Simulation summary

## AlH(CH<sub>3</sub>)<sub>2</sub> on Al<sub>3</sub>Ti(110) with Al termination and an I precoverage of 6.4 per nm², lateral cell area: 1.4 nm²
RPBE//rev-vdW-DF2 results
remark: the same calculation in rev-vdW-DF2 missed its lab check on clean surfaces; the surface itself rearranges; the layer rearranges into a lower form than its reference; an adsorbed state may be short-lived; the layer has a lower arrangement that the search missed
adsorption energy (negative values indicate binding): 0.05 eV